DFT results

Calculations on gallium antimonate (space group No. 13) with HSE06 hybrid DFT yield a lowest ω_opt(Γ) (< 0 if imaginary) of 165.6 cm^-1.
With PET-OMat-S (machine-learned potential), we obtain for Cs4Cd2SnSi (space group Amm2) a lowest ω_opt(Γ) (< 0 if imaginary) of 29.72 cm^-1.
With DFT (PBEsol), we obtain for Ca₄BiTe₂Cl (space group No. 139) a lowest ω_opt(Γ) (< 0 if imaginary) of 34.69 cm^-1.
Calculations on InPd (space group No. 194) with HSE03 yield a lowest ω_opt(Γ) (< 0 if imaginary) of 119.0 cm^-1.
Calculations on Sr2OIBr (space group Ima2) (-1.5% biaxial strain in the (100) plane) with r2SCAN meta-GGA yield a lowest ω_opt(Γ) (< 0 if imaginary) of 48.42 cm^-1, a direction-averaged optical dielectric constant of 3.427 and a mean long-wavelength refractive index of 1.851.
When unstrained BaZrO3 (Pm-3m) is measured, the electronic permittivity is 4. Calculations on barium zirconate (space group No. 140) (+3% biaxial strain in the (001) plane, other dimensions held) with DFT (PBEsol) yield a lowest ω_opt(Γ) (< 0 if imaginary) of -44.05 cm^-1, a direction-averaged optical dielectric constant of 4.940, a mean long-wavelength refractive index of 2.223 and a linear birefringence (e-ray index minus o-ray index) of 0.008.
Calculations on In2SeI4 (space group I4/mmm) with DFT (PBEsol) yield a lowest ω_opt(Γ) (< 0 if imaginary) of 28.40 cm^-1.
Calculations on wurtzite beryllium telluride (at 4 GPa) with HSE06 hybrid DFT yield a lowest ω_opt(Γ) (< 0 if imaginary) of 68.56 cm^-1.
Calculations on Ca₂ZnO₂ClBr (space group No. 107) (on the lattice of Sr2ZnO2ClBr) with DFT (PBEsol) yield a lowest ω_opt(Γ) (< 0 if imaginary) of 64.02 cm^-1, a direction-averaged optical dielectric constant of 3.933, a mean long-wavelength refractive index of 1.983 and a linear birefringence (e-ray index minus o-ray index) of -0.018.
With PET-OMAD-S (machine-learned potential), we obtain for Ta3AlC (space group Cmcm) a lowest ω_opt(Γ) (< 0 if imaginary) of 85.00 cm^-1.
With DFT (PBEsol), we obtain for CdHg2SnTe4 (space group I-4) (on the lattice of CdHg2ZnTe4) a lowest ω_opt(Γ) (< 0 if imaginary) of -40.07 cm^-1.
With PET-MAD-S 1.6 (machine-learned potential), we obtain for Cd4S3Te (space group Amm2) a lowest ω_opt(Γ) (< 0 if imaginary) of 32.10 cm^-1.